Formula & Symmetry & System & Method & Remark & Result \\
\hline
ordered NaCl$_{0.8}$Br$_{0.2}$ & R$\bar{3}$m & -2.4% biaxial strain in the (0001) plane & PBEsol & - & hole mass (harmonic mean over directions) 1.056 m_e; energy relative to the unstrained cell 4.426 meV/atom; mean in-plane stress, positive in tension -1.128 GPa \\
NiO$_{4}$W & P2/c & -0.75% biaxial strain in the (001) plane & r2SCAN & doubtful & hole mass (harmonic mean over directions) 1.673 m_e \\
Ge2SbS2I3 & Cmcm & at 1 GPa & PBEsol & doubtful & hole mass (harmonic mean over directions) 1.397 m_e \\
AlGaInN$_{5}$Sc$_{2}$ & Cm & - & r²SCAN+rVV10 & - & hole mass (harmonic mean over directions) 0.532 m_e \\